Calculated properties

Calculations on monoclinic YScAu2O6 (P2/m, monoclinic) with PBEsol yield a G_H of 42.66 GPa, a Young's modulus (Voigt–Reuss–Hill average) of 116.2 GPa, a Poisson's ratio (Hill) of 0.362, a polycrystalline longitudinal sound velocity of 5.082 km s⁻¹ and a speed of sound (shear waves, polycrystal) of 2.361 km s⁻¹.
Calculations on trigonal InGaSeTe (P3m1, trigonal) with MACE-MPA-0+D3(BJ) (machine-learned potential) yield a G_H of 13.89 GPa, a Young's modulus (Voigt–Reuss–Hill average) of 35.70 GPa, a stiffness matrix element C11 of 61.44 GPa, a stiffness matrix element C12 of 21.02 GPa, a stiffness matrix element C13 of 12.31 GPa and a stiffness matrix element C33 of 41.67 GPa.